DFT results

CHGNet 0.3.0 (machine-learned potential) predicts that Al2C3Ti5 (R-3m, rhombohedral) (+2% uniaxial strain along [1-100], other dimensions held) has a strain energy E_s of 3.127 meV/atom and a uniaxial stress (tension positive) of 3.811 GPa.